Simulation summary

formula	symmetry	system	method	remark	result
GaIn$_{2}$N$_{3}$	P3m1	neutral Ga$_{\mathrm{i}}$, 36-atom supercell	rSCAN	doubtful: the moment doesn't fit the electron count, so bands are partly filled on this k-mesh	net spin moment of the cell 0.875 μB; largest spin moment on one atom 0.117 μB
barium titanate	Cmm2	neutral V$_{\mathrm{Ti}}$, +2.4% biaxial strain in the (110) plane, 30-atom supercell	DFT (PBE)	-	net spin moment of the cell 4 μB; largest spin moment on one atom 0.459 μB
Zn$_{4}$Cd$_{3}$MgO$_{8}$	P3m1	neutral V$_{\mathrm{Zn}}$ (site 1 of 2), 32-atom supercell	DFT (PBEsol)	doubtful: the moment doesn't fit the electron count, so bands are partly filled on this k-mesh	net spin moment of the cell 1.81 μB; largest spin moment on one atom 0.312 μB
germanium dioxide	Pa-3	neutral V$_{\mathrm{Ge}}$, 24-atom supercell	DFT (PBE)	-	net spin moment of the cell 4 μB; largest spin moment on one atom 0.359 μB
Sn$_{3}$ZrS$_{8}$	R-3m	P$_{\mathrm{S}}$ (next to 3 Sn), 1/16 substitution	BLYP	-	net spin moment of the cell 1 μB; largest spin moment on one atom 0.330 μB
cubic lithium bismuthide	-	neutral V$_{\mathrm{Li}}$ (next to 4 Bi and 4 Li), 32-atom supercell	PBEsol0	doubtful	net spin moment of the cell 0.249 μB; largest spin moment on one atom 0.037 μB
Cd2Sn2GeO8	P-1	V substituting for Sn, 1 in 4	DFT (PBEsol)	doubtful: it relaxed to a cell whose proportions differ from the given one's by over 8%	net spin moment of the cell 0.927 μB; largest spin moment on one atom 0.885 μB
RuSc$_{2}$LaO$_{6}$	R3	Ge$_{\mathrm{Ru}}$, 1/4 substitution	DFT (PBEsol)	-	net spin moment of the cell 2 μB; largest spin moment on one atom 0.401 μB
Al$_{5}$GaN$_{6}$	P31m	neutral V$_{\mathrm{N}}$ (site 2 of 3), 36-atom supercell	DFT (r2SCAN)	-	net spin moment of the cell 1 μB; largest spin moment on one atom 0.204 μB
PdF2-type magnesium fluoride	-	S$_{\mathrm{F}}$, 1/16 substitution	DFT (PBE)	-	net spin moment of the cell 1 μB; largest spin moment on one atom 0.436 μB
ScIn3O6	R3	Cd substituting for In (site 2 of 3), 16.7% Cd	DFT-LDA	-	net spin moment of the cell 1 μB; largest spin moment on one atom 0.182 μB
TiPBr	P3m1	neutral Ti$_{\mathrm{P}}$, 27-atom supercell	DFT-LDA	doubtful	net spin moment of the cell 0.000 μB; largest spin moment on one atom 0.000 μB
AlScN$_{2}$	P3m1	Cd$_{\mathrm{Al}}$, 16.7% Cd substitution	DFT (PBE)	-	net spin moment of the cell 0.962 μB; largest spin moment on one atom 0.191 μB
Pb2SeTe	P1	neutral Pb-on-Se antisite (site 2 of 3), 24-atom cell	DFT (PBEsol)	doubtful	net spin moment of the cell 0.084 μB
Al2SeS	R3m	neutral Al vacancy (next to 1 Al and 3 Se), 28-atom cell	DFT-LDA	doubtful	net spin moment of the cell 0.000 μB; largest spin moment on one atom 0.000 μB
BiNaSe$_{2}$	R3m	neutral Se$_{\mathrm{Bi}}$, 32-atom supercell	DFT (PBEsol)	doubtful	net spin moment of the cell 0.091 μB; largest spin moment on one atom 0.016 μB
tin dioxide	Cmmm	Ga$_{\mathrm{Sn}}$ (site 2 of 2), (110)-oriented, in-plane biaxial strain of -2.4%, 1 of 8 sites doped	DFT (r2SCAN)	doubtful	net spin moment of the cell 0.185 μB; largest spin moment on one atom 0.063 μB
YAgCs$_{2}$Cl$_{6}$	I4/mmm	Se$_{\mathrm{Cl}}$, 1/18 substitution	DFT (PBEsol)	-	net spin moment of the cell 1 μB; largest spin moment on one atom 0.430 μB
niobium pentoxide	Pbam	Sn$_{\mathrm{Nb}}$, 1/8 substitution	DFT (PBEsol)	doubtful: the cell isn't fully relaxed	net spin moment of the cell 1 μB; largest spin moment on one atom 0.225 μB
ScGe$_{2}$SbTe$_{5}$	P3m1	neutral Te$_{\mathrm{Ge}}$ (site 1 of 2), 36-atom supercell	DFT-LDA	doubtful: the moment doesn't fit the electron count, so bands are partly filled on this k-mesh	net spin moment of the cell 1.324 μB; largest spin moment on one atom 0.474 μB
pyrochlore Mn$_{2}$In$_{2}$O$_{7}$	-	neutral V$_{\mathrm{O}}$ (2-fold site), 44-atom supercell	DFT (PBE)	doubtful: the moment doesn't fit the electron count, so bands are partly filled on this k-mesh	net spin moment of the cell 25.89 μB; largest spin moment on one atom 2.977 μB
chromium(II) fluoride	P2$_{1}$/c	O$_{\mathrm{F}}$, 12.5% O-doped, under -1.2% (100) epitaxial strain	WC	-	net spin moment of the cell 15 μB; largest spin moment on one atom 2.942 μB
CaGeN$_{2}$	I-42d	B$_{\mathrm{Ge}}$, 1/8 substitution	DFT (PBE)	-	net spin moment of the cell 0.924 μB; largest spin moment on one atom 0.145 μB
ordered Rb1.5K0.5HF	I4/mmm	neutral point defect V_Rb (next to 4 F and 2 H), 32-site supercell	PBE+D3(BJ)	doubtful: the moment doesn't fit the electron count, so bands are partly filled on this k-mesh	net spin moment of the cell 0.750 μB; largest spin moment on one atom 0.064 μB
zinc oxide	I4/mmm	neutral V$_{\mathrm{Zn}}$, -0.8% biaxial strain in the (001) plane, 32-atom supercell	DFT (r2SCAN)	-	net spin moment of the cell 1.908 μB; largest spin moment on one atom 0.128 μB
bismuth telluroiodide	-	Si$_{\mathrm{Bi}}$ in a sheet, 25% Si-doped, at an in-plane biaxial strain of +0.75%	DFT (PBE)	-	net spin moment of the cell 1 μB; largest spin moment on one atom 0.189 μB
Al$_{4}$GaInN$_{6}$	Cm	C$_{\mathrm{N}}$ (site 1 of 6), 1/24 substitution	r²SCAN+rVV10	-	net spin moment of the cell 1 μB; largest spin moment on one atom 0.379 μB
SnAl$_{2}$Ga$_{2}$O$_{8}$	C2/m	neutral V$_{\mathrm{Al}}$, 39-atom supercell	DFT (PBEsol)	-	net spin moment of the cell 3 μB; largest spin moment on one atom 0.468 μB
Zn$_{2}$Cd$_{2}$S$_{3}$Se	P3m1	neutral V$_{\mathrm{Cd}}$ (site 1 of 2), 32-atom supercell	vdW-DF-C09	doubtful: the moment doesn't fit the electron count, so bands are partly filled on this k-mesh	net spin moment of the cell 1.274 μB; largest spin moment on one atom 0.293 μB
tsumoite (bismuth monotelluride)	-	neutral V$_{\mathrm{Bi}}$ (site 1 of 3), 36-atom supercell	r²SCAN+D4	doubtful: the moment doesn't fit the electron count, so bands are partly filled on this k-mesh	net spin moment of the cell 1.362 μB; largest spin moment on one atom 0.185 μB
IGZO	R3m	neutral V$_{\mathrm{Zn}}$, 28-atom supercell	PBE+D3	-	net spin moment of the cell 2 μB; largest spin moment on one atom 0.480 μB
Ga$_{4}$Se$_{3}$S	P3m1	Zn$_{\mathrm{Ga}}$ (site 3 of 4), 1/16 substitution	HSEsol	doubtful	net spin moment of the cell 0.500 μB; largest spin moment on one atom 0.069 μB